Computed values

Compound  Symmetry  System  Method  Remark  Result
bixbyite In2O3  Ia-3  Er on In's site, C2-symmetric In site, charge +2, no free-carrier scattering  HSE06 (partly with r²SCAN force constants) + T-matrix and Boltzmann transport  the same calculation in r2SCAN missed its lab check on dopants that give free carriers; the defect's scattering is probably a little low  defect concentration at which κ_latt(300 K) is 10% below its defect-free value 5.3e+19 cm^-3
monoclinic HfO2  #14  F_i, q = -1, w/o free-carrier scattering, directional avg.  r²SCAN + T-matrix and Boltzmann transport  this method missed its lab check on dopants that give free carriers; the defect's scattering is probably a little low; the host's anharmonic force constants fit less well than usual  defect concentration at which κ_latt(300 K) is 10% below its defect-free value 3.8e+19 cm^-3; defect concentration at which κ_latt(300 K) is 50% below its defect-free value 6.1e+20 cm^-3
ZnTe  #216  F_Te, off-centre F configuration with q = +1, phonon–electron scattering omitted  PBEsol (partly with r²SCAN force constants) + T-matrix and Boltzmann transport  the same calculation in r2SCAN missed its lab check on dopants that give free carriers; the defect's scattering is probably a little low  defect concentration at which κ_latt(300 K) is 10% below its defect-free value 2.1e+18 cm^-3; defect concentration at which κ_latt(300 K) is 50% below its defect-free value 3.2e+19 cm^-3
zincite (ZnO)  -  Pd_Zn, charge state +1, 3 unpaired electrons, free-carrier scattering neglected, directionally averaged  HSE06 (partly with r²SCAN force constants) + T-matrix and Boltzmann transport  the same calculation in r2SCAN missed its lab check on dopants that give free carriers; the defect's scattering is probably a little low; leaves out scattering by the defect's spin or reorientation  defect concentration at which κ_latt(300 K) is 10% below its defect-free value 2.2e+19 cm^-3; defect concentration at which κ_latt(300 K) is 50% below its defect-free value 4.1e+20 cm^-3